{"formula": "Pt5Pd3", "sg": "P4/mmm", "case": "(110) surface, 3.9 Å film", "xc": "MACE-MPA-0 (machine-learned potential)", "surface energy γ [J m-2]": 1.77}
{"formula": "In3Al2P2As3", "sg": "Imm2", "case": "(100) surface, 4.1 Å film", "xc": "PBEsol", "computed E_gap [eV]": 1.58}
{"formula": "VMnAl₂", "sg": "F4̄3m, No. 216", "xc": "PBEsol", "remark": "without LO-TO splitting", "top zone-centre optical mode [cm^-1]": 424}
{"formula": "Pd₇Al₃", "sg": "C2/m, No. 12", "case": "(110) slab, 3.9 Å thin film", "xc": "r2SCAN", "workfunction [eV]": 4.68}
{"formula": "Sr₄TaTi₃O₁₂", "sg": "Im3̄m, No. 229", "case": "point defect Bᵢ[0], 40-site supercell", "xc": "GAM", "density of states within about 0.4 eV of the Fermi energy [states/eV per atom]": 0.249}
{"formula": "PtNi₃Si₄", "sg": "P2₁/m, No. 11", "case": "(001) slab, 11.3 Å thin film", "xc": "PBEsol", "density of states within about 0.2 eV of the Fermi energy [states/eV per atom]": 0.335}
{"formula": "LaCu₂InGe", "sg": "P4/nmm, No. 129", "case": "(100) slab, 8.5 Å thin film", "xc": "r2SCAN", "⟨d_NN⟩ [Å]": 2.605, "vertical distance between the film's topmost and bottommost nuclei [Å]": 6.773, "separation of the closest pair of atoms [Å]": 2.372}
{"formula": "InGaP2", "sg": "Cm", "case": "(010) surface, 4.0 Å film", "xc": "PBEsol", "IP [eV]": 5.48}
{"formula": "Nb4ZnSi", "sg": "P4/mcc", "case": "(101) surface, 5.9 Å film", "xc": "r2SCAN", "density of states within about 0.2 eV of the Fermi energy [states/eV per atom]": 0.860}
{"formula": "YTaN₂O", "sg": "Pmc2₁, No. 26", "case": "point defect Vac_{O}[0], 40-atom simulation cell, with respect to the elemental phases", "xc": "r2SCAN", "ΔE_f [eV]": 5.65}
{"formula": "Ti₄Ni₄GeSi₃", "sg": "Pm, No. 6", "xc": "revTPSS", "remark": "doubtful: the average over energy may be far from the value at the Fermi level itself, and can even change the other way", "density of states within about 0.4 eV of the Fermi energy [states/eV per atom]": 0.518}
{"formula": "Fe₃Ni₂", "sg": "Pmna, No. 53", "xc": "r2SCAN", "a [Å]": 4.084, "unit-cell parameter b [Å]": 2.456, "c lattice constant [Å]": 11.36, "density [g/cc]": 8.303, "⟨d_NN⟩ [Å]": 2.370, "separation of the closest pair of atoms [Å]": 2.313}